Calculated properties

Q: What does DFT-PBEsol give for sodium iodide (NaI) (Fm-3m)?
A: The a is 6.407 Å.
Experiment gives it a = 6.473 Å (rocksalt, 298 K).

Task: estimate the PET-OMat-S+D3(BJ) (machine-learned potential) result for a neutral Se-on-S antisite (site 2 of 4) in Mo3S4SeTe (Cm) (27-atom cell, from the pure elements).
Answer: E_form 0.5 eV

Task: estimate the DFT-r2SCAN result for a neutral Te vacancy in ordered CdSe0.5Te0.5 (P3m1) (36-atom cell, from the pure elements) (remark: doubtful: it includes the strain energy of another functional's geometry).
Answer: E_form 2.7 eV

Task: estimate the DFT-PBEsol result for a (100)-oriented surface of ordered Cd0.5Hg0.5S (Pca2_1) (10.8 Å film).
Answer: specific surface energy 0.3 J m⁻²

Q: What does DFT-PBEsol give for a (11-20)-oriented surface of ordered InP0.5Sb0.5 (P3m1) (8.7 Å film)?
A: The ionisation energy is 5.0 eV.

Q: What does DFT-PBE give for a (110)-oriented surface of fluorite strontium difluoride (Fm-3m) (6.0 Å film)?
A: The specific surface energy is 0.7 J m⁻².
When SrF2 (fluorite, Fm-3m) is measured, the surface energy is 0.356 J/m² (controlled cleavage).

Task: estimate the DFT-r2SCAN result for a neutral Ge vacancy (site 1 of 5) in ordered Si0.5Ge0.5 (Cm) (30-atom cell, Ge-rich) (remark: doubtful: it includes the strain energy of another functional's geometry).
Answer: E_form 3.4 eV

Q: What does DFT-PBEsol give for a (110)-oriented surface of sphalerite-type cadmium(II) selenide (10.8 Å film)?
A: The electron affinity is 4.4 eV.
When CdSe (hexagonal, P63mc) is measured, the electron affinity is 4.95 eV.